First-principles data

HfZrO4 [Pc, no. 7], Y_Zr-C_O, polar orthorhombic phase, Hf and Zr in alternate (001) planes, charge +1, on the O site with 2 Zr at 2.04 to 2.16 Å and 1 Hf at 2.13 Å; r2SCAN (remark: such values missed their lab check, which had only other elements); Zr 3d XPS binding energy shift from the pristine host (initial-state approximation, one atom 3.0 Å away from the defect center) 0.26 eV